ZrSi2-type LuGe2: theory against experiment

Band gap
- calculated, r2SCAN+rVV10: 0.00 eV
- calculated, DFT (PBEsol): 0.00 eV
- calculated, r2SCAN meta-GGA: 0.00 eV
- measured: 0 eV (ZrSi2 type, a metal, no gap)